Computed values

| Compound | Symmetry | System | experimental value | Functional | Remark | Result |
|---|---|---|---|---|---|---|
| 2H-silicon carbide | - | (10-10)-oriented surface, 13.3 Å film, hydrogen-capped | - | r²SCAN | - | EA 2.11 eV |
| BaLi<sub>2</sub>GeSe<sub>4</sub> | I-42m | - | - | PBEsol | - | enthalpy of formation -1.16 eV/atom |
| ordered GaTe<sub>0.5</sub>Se<sub>0.5</sub> | P-3m1 | atomically thin sheet, 2 layers | - | HSE06 | - | ionization potential (IP) 5.80 eV |
| Ti<sub>2</sub>PdZn | P4/mmm | (110)-oriented surface, 6.8 Å film | - | rev-vdW-DF2 | doubtful: it includes the strain energy of another functional's geometry | surface energy σ 1.87 J/m2 |
| silicon | - | (001)-oriented film, about 10 Å thick, with Ge for the outermost Si | - | PBEsol | - | electron work function 4.15 eV |
| zinc-blende SiGe | F-43m | - | - | PBE | - | G<sub>H</sub> 56.01 GPa; Young's modulus (Voigt–Reuss–Hill average) 134.1 GPa; c<sub>11</sub> 130.3 GPa; c<sub>12</sub> 45.67 GPa; c<sub>44</sub> 67.55 GPa |
| Ba<sub>3</sub>LaAs<sub>2</sub> | Immm | - | - | PBEsol | - | enthalpy of formation -0.88 eV/atom |
| sodium selenate | Fddd | neutral missing Se atom, 28-atom cell | - | PBEsol | - | net spin magnetic moment per cell 6 Bohr magnetons; maximum site-projected spin moment 0.914 Bohr magnetons |
| InGa2AuSb4 | Pm | - | - | PBE | - | average DOS within approximately ±0.4 eV of the Fermi level 0.372 states/eV per atom |
| AlN | Fm-3m | (110) surface, 21.5 Å film | AlN (wurtzite, P63mc): electron affinity = 1.9 eV (298 K) | LAK | - | EA 2.97 eV |
| Zn3Si2GeN6 | P31m | (10-10) surface, 4.7 Å film | - | PBE | - | surface energy σ 1.30 J/m2 |
| Ni2SiGe | Pmc21 | (110) surface, 8.7 Å film | - | PBEsol | - | average DOS within approximately ±0.2 eV of the Fermi level 0.374 states/eV per atom |
| zinc-blende aluminum arsenide | F-43m | - | band gap = 2.17 eV (300 K, indirect) | WC | - | calculated maximum bandgap in the neighbourhood of the Fermi energy 1.373 eV; calculated E<sub>LUMO</sub> − E<sub>HOMO</sub> 1.373 eV |
| Fe<sub>3</sub>Sn | P6<sub>3</sub>/mmc | (0001)-oriented surface, 4.3 Å film | - | r²SCAN | doubtful: it includes the strain energy of another functional's geometry | surface energy σ 1.28 J/m2 |
| nickel arsenide | - | (11-20)-oriented film, about 7 Å thick, with Mn for the outermost Ni | - | PBE | - | average DOS within approximately ±0.2 eV of the Fermi level 0.737 states/eV per atom; spin polarisation in the vicinity of the Fermi level -16.33 %; maximum site-projected spin moment 2.585 Bohr magnetons |
| dhcp aluminum | - | - | - | LDA | - | average DOS within approximately ±0.2 eV of the Fermi level 0.396 states/eV per atom; average v<sub>F</sub> 13.01 10⁵ m/s |